compound	symmetry	case	theory	result
BaCuRuAs2	I-4m2	-	PBE	length of lattice vector a 4.142 Å; unit-cell parameter c 12.68 Å
ZrCuSiAs	P4/nmm	neutral Si-on-Cu antisite, 32-atom cell, from the pure elements	PBE	E_form 2.06 eV